{"compound": "tetragonal GeO4Sn(100)", "space_group": "No. 113", "system": "4.6 Å thick film", "method": "r2SCAN", "electron affinity [eV]": 5.6}
{"compound": "tetragonal Ag2HgSiTe4(100)", "space_group": "No. 121", "system": "15.7 Å thick film", "method": "rev-vdW-DF2", "electron affinity [eV]": 4.7}
{"compound": "ZrSe2 (zirconium selenide)", "system": "ultrathin sheet", "method": "PBEsol", "electron affinity [eV]": 5.2}
{"compound": "AgAlO2", "space_group": "Pna21", "system": "(010) surface, 3.4 Å film", "method": "PBE", "electron affinity [eV]": 4.5}
{"compound": "Cd4SeTe3", "space_group": "Cm", "system": "(010) surface, 4.6 Å film", "method": "HSE06@PBE", "electron affinity [eV]": 3.3}
{"compound": "orthorhombic O4PbSi(100)", "space_group": "No. 31", "system": "6.0 Å thick film", "method": "PBE", "electron affinity [eV]": 7.0}
{"compound": "hexagonal CdFPZn(11-20)", "space_group": "No. 187", "system": "8.1 Å thick film", "method": "LDA", "electron affinity [eV]": 4.5}
{"compound": "zinc-blende GeSi(110)", "system": "H-passivated thin film, t = 9.9 Å", "method": "HSE06@PBE", "electron affinity [eV]": 3.2}
{"compound": "orthorhombic AsGa3P2(010)", "space_group": "No. 44", "system": "17.8 Å thick film", "method": "HSE06@PBE", "electron affinity [eV]": 3.9}
{"compound": "monoclinic Ge3S2Sn2Te3(010)", "space_group": "No. 8", "system": "4.1 Å thick film", "method": "HSE06@PBE", "electron affinity [eV]": 3.6}
{"compound": "ZnIn2S4 (zinc indium sulfide)", "system": "ultrathin sheet", "method": "HSEsol", "remark": "doubtful", "electron affinity [eV]": 6.9}
{"compound": "trigonal LaY3O6 (lanthanum yttrium oxide)", "space_group": "No. 156", "system": "(11-20) surface plane, 3.7 Å thick film", "method": "HSE06+D3(BJ)", "electron affinity [eV]": 1.3}
{"compound": "CdTe (cadmium telluride)", "system": "(110) surface plane, 11.7 Å thick film", "lab value": "CdTe (zinc blende, F-43m): electron affinity = 4.28 eV (300 K)", "method": "LAK", "electron affinity [eV]": 3.8}
{"compound": "scheelite LaNbO4(001)", "system": "8.8 Å thick film", "method": "r2SCAN", "electron affinity [eV]": 2.9}
{"compound": "Al3PAs2", "space_group": "P3m1", "system": "(11-20) surface, 6.0 Å film", "method": "HSEsol", "electron affinity [eV]": 4.9}
{"compound": "monoclinic BiSbSeTe2", "space_group": "No. 6", "system": "ultrathin sheet, 1L", "method": "LDA", "remark": "doubtful", "electron affinity [eV]": 4.7}
{"compound": "SiGe2N4", "space_group": "P21/m", "system": "(010) surface, 4.5 Å film", "method": "LDA", "electron affinity [eV]": 5.7}
{"compound": "wurtzite AlAs", "space_group": "P63mc", "system": "(10-10) surface, 6.9 Å film", "lab value": "AlAs (F-43m): electron affinity = 3.5 eV (300 K)", "method": "HSE06", "electron affinity [eV]": 3.6}
{"compound": "GaSb (gallium antimonide)", "system": "(110) surface plane, 4.4 Å thick film", "lab value": "electron affinity = 4.06 eV (single crystal, (110) face, photoelectric threshold minus gap)", "method": "PBE+rVV10L", "electron affinity [eV]": 3.9}
{"compound": "monoclinic HfSn4S10 (hafnium tin sulfide)", "space_group": "No. 12", "system": "ultrathin sheet, 1L", "method": "HSE06", "remark": "doubtful: the k-mesh, or the interpolation on it, may be too coarse", "electron affinity [eV]": 5.3}
{"compound": "monoclinic Bi2InS2SbTe4", "space_group": "No. 6", "system": "ultrathin sheet, 2-layer stack", "method": "HSE06@PBE", "remark": "doubtful", "electron affinity [eV]": 4.2}
{"compound": "LaOI", "space_group": "P4/nmm", "system": "sheet, 2 layers", "method": "vdW-DF-cx", "electron affinity [eV]": 3.2}
{"compound": "orthorhombic GeRuS(100)", "space_group": "No. 31", "system": "7.4 Å thick film", "method": "r2SCAN", "electron affinity [eV]": 4.5}
{"compound": "rhombohedral LiScTe2 (lithium scandium telluride)", "space_group": "No. 160", "system": "(11-20) surface plane, 6.9 Å thick film", "method": "PBE", "electron affinity [eV]": 4.1}
{"compound": "orthorhombic In2Te5 (indium telluride)", "space_group": "No. 36", "system": "ultrathin sheet, 2-layer stack", "method": "PBEsol+D3", "electron affinity [eV]": 4.1}
{"compound": "La2Si3N4O3", "space_group": "P-421m", "system": "(100) surface, 11.7 Å film", "method": "HSE03", "electron affinity [eV]": 1.9}
{"compound": "orthorhombic WMoO6 (tungsten molybdenum oxide)", "space_group": "No. 26", "system": "ultrathin sheet, 2-layer stack", "method": "r2SCAN+rVV10", "remark": "doubtful", "electron affinity [eV]": 8.1}
{"compound": "NaCl-type BaS(110)", "system": "15.7 Å thick film", "lab value": "BaS (cubic, Fm-3m): electron affinity = 0.84 eV (800 K)", "method": "PBEsol", "electron affinity [eV]": 2.3}
{"compound": "trigonal HfZr3Se8 (hafnium zirconium selenide)", "space_group": "No. 164", "system": "ultrathin sheet, 3-layer stack", "method": "rev-vdW-DF2", "electron affinity [eV]": 5.4}
{"compound": "rhombohedral Cd5SSe4(11-20)", "space_group": "No. 160", "system": "4.3 Å thick film", "method": "PBE", "electron affinity [eV]": 3.9}
{"compound": "Mo4SeS3Te4", "system": "W substituting for Mo (next to 2 S, 1 Se and 3 Te) in a sheet, 1 in 16", "method": "PBEsol", "remark": "doubtful", "electron affinity [eV]": 4.6}
{"compound": "monoclinic BrCl5Ni3", "space_group": "No. 8", "system": "ultrathin sheet, 1L", "method": "vdW-DF2", "remark": "doubtful", "electron affinity [eV]": 5.7}